- Zr5InSb2 (I4/mcm), pair: In Sb: PET-MAD, in a cluster expansion on structures that the potential relaxed and DFT didn't (remark: or higher) complete disordering temperature (MLIP-based cluster expansion) 4000 K